First-principles data

Fe5Pt2PdNi2 (P4/mmm), (110) surface, 7.4 Å film by PBEsol -> surface energy 2.44 J/m2
Co2Al (Cmmm), (100) surface, 8.0 Å film by PBEsol+DMFT -> calculated band gap 0.00 eV
TiZrN (Pmmn) by r²SCAN+SOC -> energy of formation -1.36 eV/atom
perovskite lanthanum indate, substitutional gallium on the indium site (Ga_{In}), 25% Ga doping by HSE06 -> lattice constant a 5.853 Å, lattice constant b 8.145 Å, lattice constant c 5.659 Å, mean distance from the doped site to its 6 nearest neighbours 2.032 Å, change in volume per atom -3.620 %
LaRuSbO6 (P312) by r²SCAN+D3(BJ) (remark: doubtful: it includes the strain energy of another functional's geometry) -> energy of formation -2.11 eV/atom
Pb₇S₅Se₂ (C2/m), substitutional tin on the lead site (Sn_{Pb}) (site 1 of 4), 1 out of 21 by HSE06 -> calculated widest gap near the Fermi level 0.823 eV, calculated gap between filled and empty levels 0.823 eV
RuCo2PtAl4 (R-3m), (11-20) surface, 6.2 Å film by PBEsol -> work function 4.93 eV
Ga₄Pd₃PtCa₂ (C222), substitutional cadmium on the gallium site (Cd_{Ga}) (site 2 of 3), 1 out of 12 by PBEsol -> density of states within about 0.4 eV of the Fermi level 0.445 states/eV per atom
PdF4 (Cmce), sheet, 1 layer by HSE06+D3(BJ) (remark: doubtful) -> electron affinity 9.90 eV
Mn3Ir (Pm-3m), (111) surface, 8.2 Å film by PBEsol+DMFT -> largest lasting moment of a d shell in the paramagnet 1.053 μB, largest instantaneous moment of a d shell 2.403 μB, mass enhancement of the quasiparticles 1.897
zinc molybdate (ZnMoO₄) (P2/c), substitutional selenium on the zinc site (Se_{Zn}), 1 out of 4 by HSE06 -> lattice constant a 4.690 Å, lattice constant b 6.040 Å, lattice constant c 4.960 Å, mean distance from the doped site to its 6 nearest neighbours 2.212 Å, change in volume per atom 6.170 %
In₂Ag₃Au₈ (Cmmm), (110) face, film thickness 14.0 Å by r²SCAN -> surface energy 0.80 J/m2
Pd₂Te₃ (R-3m), neutral palladium vacancy (V_{Pd}), Te-rich case, periodic cell with 35 atoms by PBEsol -> defect formation energy 0.04 eV
CdPb₂STe₂ (P-3m1), (11-20) face, film thickness 10.8 Å by PBEsol -> ionization energy 4.71 eV
In₂La₆N (Fm-3m) by PET-OMat-S (machine-learned potential) (remark: without LO-TO splitting) -> top optical phonon 275 cm-1
hexagonal Pd2Ge (P-62m) by r²SCAN -> density of states within about 0.4 eV of the Fermi level 0.229 states/eV per atom